Computed values

At the r²SCAN+U level, CoCrO₄H₂ (space group P3̄m1, no. 164) shows a Bader partial charge averaged over Co sites of 1.53 e, a Bader partial charge averaged over Cr sites of 1.86 e, a Bader partial charge averaged over O sites of -1.17 e and a Bader partial charge averaged over H sites of 0.65 e.